Simulation summary

With r2SCAN+rVV10, we obtain for Pb2SBr2 in R-3m, #166 a calculated band gap of 1.73 eV.
Calculations on Ba3Sc2ZrO9 in P-3m1, #164 ((11-20) plane strained biaxially by +3%) with HSEsol+SOC yield a volume of 14.7 Å³ per atom.
With vdW-DF3-opt2, we obtain for NaMg2InSe4 in I-42m a shear modulus (Hill average) of 10.96 GPa, a Young's modulus (Hill average) of 30.04 GPa, an elastic constant C11 of 51.23 GPa, an elastic constant C12 of 33.49 GPa, an elastic constant C13 of 35.22 GPa and an elastic constant C33 of 41.24 GPa.
Calculations on PdPtAgGa in I4/mmm, #139 with HSE06 hybrid DFT yield a formation energy of -0.57 eV per atom.